Simulation summary

BeHgS2 (space group Cm)
functional: N12
ΔHf: -0.4 eV/atom

monoclinic TaPtSe3Te (space group Cm, monoclinic)
functional: r2SCAN+D3(BJ)-ATM
ΔHf: -0.5 eV/atom